Simulation summary

ordered Ge0.5Sn0.5Se2, 2D sheet, in-plane strain: +1.6%, biaxial | r²SCAN | electron affinity χ: 5.73 eV
WMoSe4, sheet, +1% biaxial strain in its plane | PBE | electron affinity χ: 3.89 eV
SnCl2, sheet | HSE06@PBE | electron affinity χ: 4.15 eV
ordered HfS1.5Se0.5, 2D sheet | PBE | electron affinity χ: 5.10 eV